Calculations on CuIn2PSe2(100) surface (I-4m2, tetragonal) (thickness t = 8.2 Å) with r2SCAN yield a computed bandgap of 0.31 eV.
Calculations on Y3Sc3AsS5 (Cm, monoclinic) with HISS yield a computed bandgap of 0.00 eV.
With N12-SX, we obtain for Zn2AgF5 (Cmcm, orthorhombic) a computed bandgap of 3.28 eV.
With PBEsol, we obtain for V2W3Sn (Cmmm, orthorhombic) a computed bandgap of 0.00 eV.
With HSE06, we obtain for Ti4MnCo (P2/m) a computed bandgap of 0.00 eV.
With PBEsol, we obtain for AgIn5Sb (I4mm, tetragonal) a computed bandgap of 0.00 eV.
As measured, Si0.5Ge0.5 (alloy, amorphous) has an optical gap of 1.45 eV (film, hydrogenated a-Si,Ge:H, about 50 at.% Ge, glow discharge, Tauc plot). With HSE06, we obtain for the (100) surface of SiGe (Pmma) (7.8 Å film, hydrogen-capped) a computed bandgap of 1.69 eV.
With HISS, we obtain for the (001) surface of ZrPdIn2 (Cmcm) (6.9 Å film) a computed bandgap of 0.00 eV.
Calculations on niobium diphosphide(110) surface (C2/m, monoclinic) (thickness t = 6.0 Å) with HSE06 yield a computed bandgap of 0.00 eV.
Calculations on Ta4SnC2As (P-6m2, hexagonal) with HSE06 yield a computed bandgap of 0.00 eV.
Calculations on disodium cyanamide(010) surface (C2/m, monoclinic) (thickness t = 19.8 Å) with HISS yield a computed bandgap of 4.44 eV.
With DD-PBE0, we obtain for CaTiIrGa (F-43m, cubic) a computed bandgap of 0.92 eV.